First-principles data

V_O in TiN(001)/a-SiO$_{2}$/TiN(001) with 1.7×10¹⁴ cm⁻² extra O, site coordinated to 2 Si and 1 Ti, 2.0 Å from the electrode's surface plane at interface 1, 8.6×10¹³ cm⁻² | HSE06 (remark: one site in one model) | number of electrons transferred from the defect to the electrode (Bader) 0.05
polar orthorhombic HfO$_{2}$ (space group Pca2₁), in-plane lattice fixed to the polar phase's (001) plane at 0% biaxial strain, most stable orientation of this phase | r2SCAN (remark: not checked against measurements) | computed bandgap 4.98 eV